Calculated properties

orthorhombic TiSi<sub>2</sub> (space group Fddd), sulfur diffusing interstitially, at the energy minimum S displaces one Si atom and sits on its lattice site by PBEsol on rescaled r2SCAN geometries (remark: not checked against measurements) -> activation barrier for 3D migration neglecting zero-point vibrational energy 1.02 eV, migration energy E<sub>m</sub> for three-dimensional diffusion including r2SCAN ZPE 1.01 eV
Ni3Ti-type TiPt<sub>3</sub>, r2SCAN-relaxed structure by PBEsol -> mean Fermi velocity v<sub>F</sub> 3.04 ×10⁵ m/s
Σ27 (552)[1-10] symmetric tilt grain boundary in bcc Fe by RPBE (remark: the same calculation in r2SCAN missed its lab check) -> specific grain boundary energy 1.629 J/m2
gas-phase reaction Al(CH3CH(CH2)CH3)I2 → Al(CH3CH(CH2)CH3)I + I by optB88-vdW//PBE0-D3(BJ) (remark: not checked against measurements) -> Δ<sub>r</sub>H(298 K) 319.9 kJ/mol
α-Si<sub>3</sub>N<sub>4</sub>, yttrium incorporated on the silicon sublattice (YSi), 6c Wyckoff site, 4 N neighbors, mean distance 1.74 Å by r2SCAN with HSE06 band edges (remark: a charge may not be stable; an unsure finite-size correction; the carriers may be the host's own; less sure for a partly filled d or f shell; the host's gap may be too narrow; this method missed its lab check) -> (3+/2+) thermodynamic transition level above the valence band edge 0.04 eV, (3+/2+) thermodynamic transition level below the conduction band edge 6.10 eV
H at the Σ3 (112)[1-10] symmetric tilt grain boundary in fcc Rh, interstitial, 5.65 solute atoms per nm² by r²SCAN -> shortest H–Rh interatomic distance 1.83 angstrom, Bader charge of the H solute -0.13 e, increase in normal expansion over the pure, solute-free grain boundary 0.10 angstrom
(-111) face of bare monoclinic HfO<sub>2</sub>, ordered monolayer of the carboxylic acid C5H10O2 (R-COOH → RCOO* + H*, R = butyl, H* on a surface anion), grafting density 2.29 molecules/nm², 1 per simulation cell by rev-vdW-DF2 (remark: not checked against measurements) -> SAM formation energy per molecule vs the unfunctionalized surface and gas-phase precursor (negative if exothermic) -2.91 eV, energy change per unit area on reaction of the gas with the uncoated surface (negative if energy is released) -6.7 eV/nm²
cubic MgO (space group Fm-3m), O primary knock-on atom (PKA), one 24.8 eV recoil event along [-0.24 -0.73 1] in a 184-atom cell at 0 K, 6-fold coordinated by Mg, launched 37° from the vector to a bonded neighbour, initial line of flight passing 0.7 Å from the O atom 2.9 Å ahead by PBEsol on r2SCAN geometries (remark: not checked against measurements) -> stored energy E<sub>stored</sub> of the displacement damage after structural relaxation 9.19 eV
acetic acid attack in water that cleaves the Sn–O bond of a Sn(OH)<sub>3</sub>-OSn(OH)<sub>3</sub> cluster used to model SnO<sub>2</sub>, 3 additional explicit waters, etchant concentration 1 mol L⁻¹, via initial coordination of the entering ligand to the metal, not the lowest route located by PBE0-D3(BJ)/SMD//B3LYP-D4 (remark: this method missed its lab check; the metal has fewer neighbors than in many solids, so may react far more easily than its film; the metal may hold too few waters; ωB97M-V's barriers on metals are below measured ones; forms with a further bridge, which can be much lower, were left out) -> maximum Gibbs energy rise from the reactants or any minimum to a later transition state at 25 °C 46.9 kJ/mol
F on O's site in amorphous InGaZnO4 of low density (5.53 g/cm³), mean over sites by DD-PBE0 (remark: a learned potential made the glass; not checked against measurements; some of its traps are shallow in r2SCAN, and may ionise in a larger cell) -> (1+/1-) thermodynamic transition level below the conduction band edge -0.08 eV
pristine Si(001)(2×1), band of the antisymmetric stretch of H bonded to two Si (one mode per cell) at the reacting site after the step Si2H6(g) → Si2H5* + H* (at the two atoms of one dimer (bare Si and bare Ge)), cell area 2.4 nm² by PBEsol (remark: not checked against measurements; the product may have lower forms; rough, from few k-points) -> IR band intensity per simulation cell (sum over both field directions parallel to the surface) 790 km/mol
activated complex through which Al(C<sub>2</sub>H<sub>5</sub>)<sub>3</sub> and SiH<sub>2</sub>Cl<sub>2</sub> exchange ligands in the gas phase to form Al(C<sub>2</sub>H<sub>5</sub>)<sub>2</sub>Cl and SiH<sub>2</sub>ClCH<sub>2</sub>CH<sub>3</sub>, on the S = 0 spin surface by ωB97X-D3(BJ) -> Al-C distance (breaking bond) 2.16 angstrom, Mayer bond order of the scissile aluminum–carbon bond 0.47, Si-Cl distance (breaking bond) 2.33 angstrom, Mayer bond order of the scissile silicon–chlorine bond 0.64, bond-forming Al···Cl distance 2.25 angstrom, Al–Cl Mayer bond order (forming bond) 0.68
the gas-phase dissociation SiF3(StBu) → SiF2(StBu) + F by PBE0-D3(BJ)//ωB97X-D3(BJ) (remark: not checked against measurements) -> dissociation energy at 0 K 6.58 eV
O<sub>3</sub>* → O<sub>2</sub>* + O* on Pt(111) by harmonic transition-state theory on RPBE//rev-vdW-DF2 (remark: it probably has a faster way to split) -> 200 °C forward rate constant, log10(k/s⁻¹) 11.2, 300 °C forward rate constant, log10(k/s⁻¹) 11.4, 400 °C forward rate constant, log10(k/s⁻¹) 11.6, log10 k<sub>b</sub> (s⁻¹ per site, unit coverages) at 300 °C 1.0, reactive sticking coefficient at 300 °C (log10) 0.0
clean Cu(100), surface Cu atom (bonded to H and 8 Cu, and to Si of the adsorbate; 0.1 Å above the adsorbate-free surface's top heavy atom; Cu-Cu 2.45 to 2.68 Å, Cu-adsorbate Si 2.41 Å) beside reacted SiH4 (split into SiH2 (on Cu) and 2 × H (on Cu)), coverage 0.99 × 10¹⁴ cm⁻² by r2SCAN ΔSCF on r2SCAN+rVV10 geometries (remark: its lab check passed, but had no case like this; other products may be lower) -> copper 2p3/2 electron binding energy below the Fermi level after calibration against a single experimental peak 932.93 eV, Cu 2p3/2 BE shift from the substrate signal 0.13 eV, initial-state Cu 2p3/2 chemical shift referenced to the substrate signal 0.02 eV, final-state contribution to the Cu 2p3/2 core-level shift relative to the substrate peak 0.11 eV
bare alpha-Al<sub>2</sub>O<sub>3</sub> (0001), C atom (in C3H5O2; bonded to 2 O and C) of reacted EtCOOH (split into C3H5O2 (on Al) and H (on O)), coverage 0.73 × 10¹⁴ cm⁻² by r2SCAN ΔSCF on r2SCAN+rVV10 geometries (remark: not checked against measurements; other products may be lower) -> initial-state part of the C 1s shift (relative to C bonded to 2 O and C in gaseous EtCOOH) 0.19 eV
gaseous SiF⁻, triplet, anion of: fluorosilylidyne radical by r2SCAN-D4//ωB97X-D3(BJ) (remark: the singlet is spin-contaminated, so the true gap is probably about twice this) -> electronic energy of the singlet state with respect to the triplet state 0.18 eV
amorphous oxide with a metal composition of In:Ga:Zn = 3:1:2, Zn atom (neighbours O at 1.94, 1.96 and 2.00 Å; H at 1.68 Å; nearest metal Zn at 3.06 Å; 1.68 Å from the defect) at an O vacancy holding one H (charge +1; as H on metal; the missing O was bonded to 3 In and 1 Zn; nearest metals Zn at 1.7 Å, In at 2.2 Å, In at 2.5 Å, In at 2.6 Å and In at 3.4 Å) by HSE06 on r2SCAN geometries (remark: such values missed their lab check; a learned potential made the glass; includes a lasting rearrangement of the glass) -> C_Q (e²qQ/h) of ⁶⁷Zn 15.6 MHz, quadrupolar asymmetry 0.85
α-quartz SiO2 (space group P3221), C on Si's site next to interstitial O, charge +1, C1 symmetry, local vibrational mode: the highest of 2 by r²SCAN (remark: its lab check passed, but had no case like this) -> harmonic vibrational frequency shift on substituting ¹³C for the defect's ¹²C -39.4 1/cm, change in harmonic vibrational frequency on ¹⁸O labelling of one ¹⁶O lying 1.28 Å from the C of the defect -17.0 1/cm
rhombohedral MoS<sub>2</sub>, interstitial ruthenium (Ru<sub>i</sub>) by HSE06 (remark: a lower state may be missing; less sure for a partly filled d or f shell; a charge may not be stable; this method missed its lab check) -> (1-/2-) thermodynamic transition level above the valence band edge 1.17 eV, (1-/2-) thermodynamic transition level below the conduction band edge 0.17 eV
clean Ru(0001), inhibitor layer of diethyl sulfide (bound by Et2S → C2H5S* + C2H5*), 1.57 nm² supercell by r2SCAN+rVV10 (remark: this method missed its lab check on layers' densities and losses; this form may be reached only by further steps) -> saturation packing density, limited by available sites or by a loss of over 1.7 eV in energy gain relative to the first molecule 2.5 molecules per nm²
surface reaction Al(acac)Cl(ads) → Al(acac)(ads) + Cl(ads) on CoAl(110) (Al/Co-terminated), acac: acetylacetonate by optB88-vdW//rev-vdW-DF2 (remark: the same calculation in rev-vdW-DF2 missed its lab check; the program warned about an electronic state) -> activation energy from the adsorbed reactant 0.42 eV
zinc-blende AlP (space group F-43m), Ta on Al's site, with the pure elements as reservoirs by rev-vdW-DF2 with HSE06 band edges (remark: not checked against measurements) -> E<sub>form</sub> (E<sub>F</sub> at midgap) 2.61 eV, defect charge state q (E<sub>F</sub> at midgap) 1 e
hydrogenated amorphous silicon nitride (a-SiN:H, 20 at.% H, Si<sub>44</sub>N<sub>62</sub>H<sub>26</sub> supercell), one NH3 molecule, energetically preferred site in one glass model, centered 1.89 Å from the nearest atom of the unperturbed network, closest approach H–N at 1.78 Å by PBE0-D3(BJ) on r2SCAN+rVV10 geometries (remark: not checked against measurements; the glass is a bond-switching model; for the intact gas, which may also react with the glass) -> energy of solution from the gas phase (negative if energetically favourable) -1.01 eV